Calculated properties

Q: What does GGA-PBEsol give for Cs₂S₅ in C2/m, #12?
A: The bulk modulus B_0 is 20 GPa.

Q: What does TM give for Ba₁₀N₄SeS₃ in P1, #1?
A: The electron effective mass m* is 0.37 m₀.

Q: What does GGA-PBEsol give for AgCuInGaSe₄ in I4̄, #82 ((100) plane strained biaxially by +3%, remaining dimensions unchanged)?
A: The calculated bandgap is 0.0 eV.

Task: estimate the GGA-PBEsol result for Fe₅Ge in P3̄m1, #164.
Answer: mean atomic volume 11 Å3/atom

Task: estimate the B3PW91 result for P2-NaCoO₂ in P6₃/mmc, #194.
Answer: calculated bandgap 4.0 eV

Q: What does r²SCAN give for Rh₂Ni₁₂CuAg in Cmmm, #65?
A: The mean atomic volume is 12 Å3/atom.

Q: What does PET-MAD-S 1.6 (machine-learned potential) give for Mg₂PAs₃ in Cmc2₁, #36 (remark: without LO-TO splitting)?
A: The top zone-centre optical mode is 402 1/cm.

Task: estimate the rev-vdW-DF2 result for SnSTe in P3m1, #156.
Answer: mean atomic volume 27 Å3/atom

Task: estimate the GGA-PBEsol result for Zr₃Au₂In in P4/mmm, #123.
Answer: ΔH_f -0.5 eV atom⁻¹

Q: What does SCAN+rVV10 give for In₂ZnSiO₄ in C2/m, #12 (+3% equibiaxial strain in (001))?
A: The near-Fermi-level density of states (DOS, window half-width ≈ 0.2 eV) is 0.031 states/eV per atom.

Q: What does GGA-PBEsol give for PdTaF₆ in Fm3̄m, #225 (at p = 4 GPa) (remark: doubtful: the average over energy may be far from the value at the Fermi level itself, and can even change the other way)?
A: The near-Fermi-level density of states (DOS, window half-width ≈ 0.2 eV) is 0.912 states/eV per atom.

Q: What does HSE06+D3 give for Kr in P6₃/mmc, #194?
A: The electron effective mass m* is 0.53 m₀.
Measurements on Kr (solid, Fm-3m) find an electron mass of 0.5 m_e (from Wannier series of methyl iodide impurity, impurity absorption spectra).

Q: What does SOGGA11 give for Np in P4/nmm, #129 (+3.6% equibiaxial strain in (001)) (remark: without LO-TO splitting)?
A: The top zone-centre optical mode is 159 1/cm.

Q: What does MACE-MPA-0 (machine-learned potential) give for MnFe₃Al₄ in P4/mmm, #123?
A: The mean atomic volume is 12 Å3/atom.

Q: What does HSE give for Al8C2S7O in Cm (-0.75% biaxial strain in the (010) plane)?
A: The longest center-to-vertex distance in the S coordination polyhedron is 2.402 Å and the strain perpendicular to the (010) plane is 0.401 %.

Q: What does r²SCAN give for BaMn₂Ge₂ in I4/mmm, #139 (non-spin-polarized)?
A: The near-Fermi-level density of states (DOS, window half-width ≈ 0.4 eV) is 1.421 states/eV per atom.

Q: What does HSE give for YIn3AlN5 in Imm2?
A: The calculated minimum vertical band gap is 1.432 eV, the directional harmonic mean hole mass ⟨1/m_h*⟩⁻¹ is 0.654 m₀, the isotropic shear modulus μ (Hill approximation) is 52.95 GPa, the VRH-averaged elastic modulus E is 141.8 GPa, the Poisson's ratio from the Hill-averaged bulk and shear moduli is 0.339 and the longitudinal acoustic velocity (polycrystalline average) is 6.048 km/s.

Q: What does GGA-PBEsol give for coesite (SiO₂) in C2/c, #15 (+2% equibiaxial strain in (100))?
A: The photon energy at which the absorption coefficient reaches 10 μm⁻¹ is 7.340 eV, the R(589 nm) is 6.030 %, the real refractive index (589 nm) is 1.651, the extinction coefficient k at 589 nm is 0.000, the real refractive index (193 nm) is 1.902 and the extinction coefficient k at 193 nm is 0.005.
Measurements on unstrained SiO2 (moganite, C2/c) find a refractive index of 1.52 (at 589 nm, mean index).

Task: estimate the BEEF-vdW result for LaGe in F4̄3m, #216.
Answer: near-Fermi-level density of states (DOS, window half-width ≈ 0.2 eV) 1.332 states/eV per atom

Q: What does PET-MAD-S 1.6 (machine-learned potential) give for NaLuRhSb in P4̄3m, #215?
A: The mean atomic volume is 21 Å3/atom.

Q: What does HSE give for La₂Zr₂S₇ in Fd3̄m, #227?
A: The mean atomic volume is 25 Å3/atom.

Task: estimate the r²SCAN result for Mg3Mn3Se2Te4 in P3m1.
Answer: magnetization M 1.2 μB/atom

Q: What does LDA+U give for NiC₂N₂SeS in Cm, #8 (up-up-down spin configuration)?
A: The magnetization M is 0.1 μB/atom.

Task: estimate the r²SCAN result for Pu₂SOF₂ in P4̄m2, #115 (P4̄m2 ordered phase, 100% dissimilar pairs).
Answer: calculated bandgap 0.5 eV